DFT results

Task: estimate the r2SCAN result for a free-standing 0.75 nm diameter [100] nanowire of Mo (Im-3m) (9 atoms per repeat).
Answer: share of the bulk's bonds lost in the ideal cut (bonds of up to 3.28 Å) 35 % and share of undercoordinated atoms in the ideal cut 89 %

Q: What does r2SCAN give for a free-standing 0.46 nm diameter [100] nanowire of Al3Ti (I4/mmm) (D022 structure, 4 atoms per repeat, as Al3Ti)?
A: The share of the bulk's bonds lost in the ideal cut (bonds of up to 3.24 Å) is 58 % and the share of undercoordinated atoms in the ideal cut is 100 %.

Task: estimate the r2SCAN result for a free-standing wire, 1.32 nm across and running along [110], of Ag (#225) (23 atoms/cell).
Answer: share of the bulk's bonds lost in the ideal cut (bonds of up to 3.48 Å) 20 % and share of undercoordinated atoms in the ideal cut 61 %

Task: estimate the r2SCAN result for a free-standing wire, 0.59 nm across and running along [001], of IrSi (#62) (12 atoms per unit cell, composition Ir6Si6).
Answer: share of the bulk's bonds lost in the ideal cut (bonds of up to 2.89 Å) 42 % and share of undercoordinated atoms in the ideal cut 92 %

Task: estimate the r2SCAN result for a free-standing wire, 1.01 nm across and running along [100], of W (#229) (16 atoms/cell).
Answer: share of the bulk's bonds lost in the ideal cut (bonds of up to 3.3 Å) 27 % and share of undercoordinated atoms in the ideal cut 75 %

Q: What does r2SCAN give for a free-standing 0.62 nm diameter [100] nanowire of TaAs (I41md) (6 atoms per repeat, as Ta3As3)?
A: The share of the bulk's bonds lost in the ideal cut (bonds of up to 3.13 Å) is 33 % and the share of undercoordinated atoms in the ideal cut is 100 %.

Task: estimate the r2SCAN result for a free-standing wire, 1.5 nm across and running along [0001], of Os (#194) (54 atoms/cell).
Answer: share of the bulk's bonds lost in the ideal cut (bonds of up to 3.21 Å) 17 % and share of undercoordinated atoms in the ideal cut 56 %

Q: What does r2SCAN give for a free-standing 1.16 nm diameter [110] nanowire of RhSi (P213) (54 atoms per repeat, as Rh27Si27)?
A: The share of the bulk's bonds lost in the ideal cut (bonds of up to 2.98 Å) is 22 % and the share of undercoordinated atoms in the ideal cut is 67 %.